Calculated properties

crystal, space group, case, method, remark, E_f [eV]
Sc5ZrSb6, C2/m, "neutral Sc vacancy (site 3 of 3), 48-atom cell, from the pure elements", rVV10, doubtful: it includes the strain energy of another functional's geometry, 2.45